First-principles data

With PBEsol, we obtain for Mg5Zn in P-6m2, hexagonal a c-axis resistivity scaling figure of merit (ρ0λ) of 10.22 10⁻¹⁶ Ω m².
With r2SCAN, we obtain for Lu2AuO2 in I4/mmm, tetragonal (remark: doubtful: two programs disagree under PBEsol) a c-axis resistivity scaling figure of merit (ρ0λ) of 1697 10⁻¹⁶ Ω m².
With r2SCAN, we obtain for ScHf2Rh3 in P4/mmm, tetragonal a c-axis resistivity scaling figure of merit (ρ0λ) of 7.465 10⁻¹⁶ Ω m².
With r2SCAN, we obtain for LaNiGe in P4/nmm, tetragonal a c-axis resistivity scaling figure of merit (ρ0λ) of 27.19 10⁻¹⁶ Ω m².
With PBEsol, we obtain for Au2AgSn2 in P3m1, trigonal a c-axis resistivity scaling figure of merit (ρ0λ) of 16.43 10⁻¹⁶ Ω m².
With PBEsol, we obtain for BaPdAlSi2 in I-4m2 (on the lattice of CaPdAlSi2) a c-axis resistivity scaling figure of merit (ρ0λ) of 27.78 10⁻¹⁶ Ω m².
With r2SCAN, we obtain for V2WNb2 in R-3m, rhombohedral a c-axis resistivity scaling figure of merit (ρ0λ) of 6.696 10⁻¹⁶ Ω m².
Calculations on TaWGe in P4/nmm, tetragonal with PBEsol yield a c-axis resistivity scaling figure of merit (ρ0λ) of 22.22 10⁻¹⁶ Ω m².
With r2SCAN, we obtain for TiNb3C2 in P3m1, trigonal a c-axis resistivity scaling figure of merit (ρ0λ) of 15.12 10⁻¹⁶ Ω m².
With PBEsol, we obtain for Hf4NiGe in I422, tetragonal a c-axis resistivity scaling figure of merit (ρ0λ) of 11.35 10⁻¹⁶ Ω m², a Poisson's ratio (Voigt–Reuss–Hill average) of 0.386, a longitudinal sound velocity vl (polycrystalline) of 3.770 km s⁻¹, a polycrystalline shear wave velocity of 1.627 km s⁻¹ and a Debye temperature from elastic constants of 208.3 K.
Calculations on WIrCu in P4/nmm, tetragonal with r2SCAN yield a c-axis resistivity scaling figure of merit (ρ0λ) of 16.08 10⁻¹⁶ Ω m².
With r2SCAN, we obtain for SrTi2Pt2 in I4/mmm, tetragonal a c-axis resistivity scaling figure of merit (ρ0λ) of 22.44 10⁻¹⁶ Ω m².
Calculations on ZrAgZn in P-6m2, hexagonal with PBEsol yield a c-axis resistivity scaling figure of merit (ρ0λ) of 5.857 10⁻¹⁶ Ω m².
With r2SCAN, we obtain for CaVB4 in P6/mmm, hexagonal a c-axis resistivity scaling figure of merit (ρ0λ) of 19.45 10⁻¹⁶ Ω m².
With r2SCAN, we obtain for HfTa2Ru3 in P4/mmm, tetragonal (cell parameters taken from HfZr2Ru3) a c-axis resistivity scaling figure of merit (ρ0λ) of 16.94 10⁻¹⁶ Ω m².
Calculations on Mg2Si in P4/nmm, tetragonal with r2SCAN yield a c-axis resistivity scaling figure of merit (ρ0λ) of 37.51 10⁻¹⁶ Ω m².